First-principles data

formula	system	theory	remark	O 1s binding energy (referenced to the vacuum level of the adsorbate-free surface, calibrated to one measured line) [eV]	O 1s binding energy shift relative to the substrate peak [eV]
hydroxylated monoclinic HfO2(-111), with 2.3 terminal OH and 2.3 bridging OH per nm²	O atom (bonded to C, and to Hf of the surface; O-C 1.16 Å, O-surface Hf 2.50 Å) of intact adsorbed Co(CO)3(NO), coverage 0.76 per nm²	HSE06 ΔSCF on r2SCAN+rVV10 geometries	its lab check passed, but had no case like this; a bond of the surface opens	538.53	3.33